Calculated properties

Q: What does r²SCAN+rVV10 give for the Cs1 In1 O6 Zr2 (001) surface in P1̄ (same facet, different termination) (remark: may be polar)?
A: The surface energy is 1.26 J/m2.

Task: estimate the r²SCAN+rVV10 result for the alpha-potassium hydrogen fluoride (312) surface in I4/mcm.
Answer: surface energy 0.39 J/m2

Task: estimate the r²SCAN+rVV10 result for the cubic zirconium oxide (331) surface.
Answer: surface energy 1.47 J/m2
Measurements on ZrO2 (monoclinic, P21/c) find a mean surface energy of 3.4 J/m² (surface enthalpy, anhydrous surface, averaged over facets, calorimetry on nanoparticles).

Task: estimate the r²SCAN+rVV10 result for the Rh1 Th1 (210) surface in Pm3̄m (remark: perhaps lowered by a distortion).
Answer: surface energy 1.30 J/m2

Task: estimate the r2SCAN result for the Pd2 Sr1 Y1 (001) surface in Pmmn.
Answer: surface energy 0.37 J/m2

Task: estimate the r2SCAN result for the Nb5 Sb2 Si1 (100) surface in I4/mcm.
Answer: surface energy 1.55 J/m2

Q: What does r²SCAN+rVV10 give for the (001) surface of Mo5B2As in I4/mcm?
A: The surface energy is 2.34 J/m2.

Task: estimate the PBE result for the Al2 Ge2 Y1 (101̄1) surface in P3̄m1.
Answer: surface energy 0.68 J/m2

Q: What does r2SCAN give for the Er3 Pt2 (011̄1) surface in P3̄m1?
A: The surface energy is 1.10 J/m2.

Q: What does r²SCAN+rVV10 give for the (11-23) surface of Hf2RhAl3 in R-3m?
A: The surface energy is 2.22 J/m2.

Task: estimate the r²SCAN+rVV10 result for the Cl6 In1 Tl1 (021) surface in C2.
Answer: surface energy 0.24 J/m2

Q: What does r2SCAN give for the hcp hafnium metal (112̄0) surface in P6₃/mmc?
A: The surface energy is 1.99 J/m2.